{"compound": "AgAlSiO₄", "space_group": "I4̄, tetragonal", "method": "PBEsol", "calculated width of the largest electronic gap close to E_F [eV]": 2.072, "calculated gap between the highest occupied and lowest unoccupied levels [eV]": 2.072}